DFT results

Tantalum incorporated on the titanium sublattice (Ta_Ti) in tetragonal Zn₂TiO₄ (substituted fraction x = 1/4) was studied in LDA (remark: doubtful: the moment doesn't fit the electron count, so bands are partly filled on this k-mesh), where its total spin magnetic moment of the cell equals 0.664 μ_B and its largest on-site spin moment equals 0.259 μ_B.